Compound	Space group	Method	Minimum pitch between two waveguides at 450 nm [nm]
α-BiNbO<sub>4</sub>	-	MPB, on r2SCAN with the gap of HSE06	567
PbBi<sub>2</sub>MgTi<sub>2</sub>O<sub>9</sub>	Cm	MPB, on r2SCAN with the gap of HSE06	571
stibiotantalite (TaSbO<sub>4</sub>)	-	MPB, on r2SCAN with the gap of HSE06	571